DFT results

TiN (100), bare, reaction Co(CO)3(NO) → O* + C3CoNO3* at a full inhibitor layer of aniline (bound by aniline → C6H6N* + ½ H2; 4.5 per nm²), 1.78 nm² cell by r2SCAN+rVV10 => reacting N-O distance at the transition state 1.77 Å, reacting N-Ti distance at the transition state 1.92 Å, reacting O-Ti distance at the transition state 1.94 Å
amorphous HfO2 with 6.7 OH per nm², reaction O-H* + Si(nPr)Cl3 → O-Si(nPr)Cl2* + HCl (Si(nPr)Cl3 = trichloro(propyl)silane), 1.19 nm² cell, gas at 10 Pa by transition-state theory on rev-vdW-DF2//r2SCAN+rVV10 (remark: this method missed its lab check on sticking probabilities; a higher saddle may lie on the way; one patch of a glass that a learned potential made; other bonds change too; the saddle may be that of another motion) => log10 of the reverse rate constant in s⁻¹ (250 °C) 5.0, log10 of the reaction probability per collision (250 °C) -3.5
Ru(0001) (clean surface), reaction Cu(hfac)2 → C10HCuF12O4* + H* (by C-H scission; Cu(hfac)2 = bis(hexafluoroacetylacetonato)copper), 1.57 nm² cell by r2SCAN+rVV10 => Bader charge of the reacting Ru atom at the transition state 0.11 e, Bader charge of the reacting C atom at the transition state -0.39 e, Bader charge of the reacting H atom at the transition state 0.01 e
methylated a-SiO2 (SiOCH model) with 2.8 Si-CH3 and 1.4 OH per nm², reaction O-H* + Si(NCO)4 → O-Si(NCO)3* + HNCO, 1.45 nm² cell by optB88-vdW//r2SCAN+rVV10 (remark: r2SCAN+rVV10 missed its lab check on barriers; one patch of a glass that a learned potential made; the slab may have a lower form) => activation barrier (from the adsorbed state) 1.44 eV, transition-state energy (relative to the separated reactants) 0.38 eV
Si(100)-(2×1) surface with one OH and one H per dimer and all OH groups aligned on one side of the row, (cyclopentadienyl)tris(dimethylamido)hafnium adsorbed, 1.18 nm² cell, gas at 10 Pa by transition-state theory on r2SCAN+rVV10 (remark: not checked against measurements) => log10 of the equilibrium fractional coverage by the intact molecule, ignoring reactions (250 °C) -7.9
β-Si3N4(0001) with a mixed termination of Si-H at 6.0 nm⁻² and NH at 6.0 nm⁻², reaction Si-H* + HfCp(NMe2)3 → Si-NMe2* + HfH(C5H5)(NMe2)2 (HfCp(NMe2)3 = (cyclopentadienyl)tris(dimethylamido)hafnium), 1.50 nm² cell by optB88-vdW//r2SCAN+rVV10 (remark: not checked against measurements) => reaction energy (from the separated reactants to the adsorbed products) -0.77 eV, reaction energy (from the separated reactants to the separated products) 0.25 eV, desorption energy of the gaseous product 1.02 eV
amorphous TiO2 with 4.1 OH per nm², carrying the product of O-H* + Mo(PhEt)2 → O-Mo(PhEt)(PhEt·H)*, reaction Mo(PhEt)(PhEt·H)* + H2 → Mo(PhEt·H)(H2)* + PhEt (with the co-reactant's H-H bond parted), 1.46 nm² cell, gas at 10 Pa by transition-state theory on r2SCAN+rVV10 (remark: not checked against measurements; a higher saddle may lie on the way; a lower path may exist; an unconfirmed saddle; from a constrained structure, not a true saddle; its electronic state is in doubt; one patch of a glass that a learned potential made; the precursor's own reaction is doubtful) => log10 of the prefactor of the reaction from the adsorbed state in s⁻¹ (250 °C) 11.2, log10 of the rate constant of the reaction from the adsorbed state in s⁻¹ (250 °C) -0.1
W(110) (clean surface), reaction HfCp(NMe2)3 → Hf(C5H5)(NMe2)2* + NMe2* (HfCp(NMe2)3 = (cyclopentadienyl)tris(dimethylamido)hafnium) at a full inhibitor layer of aniline (bound by aniline → C6H6N* + ½ H2; 2.7 per nm²), 1.48 nm² cell, gas at 10 Pa by transition-state theory on optB88-vdW//r2SCAN+rVV10 (remark: not checked against measurements; a structure isn't fully relaxed; from a constrained structure, not a true saddle; with estimated vibrations) => log10 of the rate constant of the reaction from the adsorbed state in s⁻¹ (250 °C) -26.7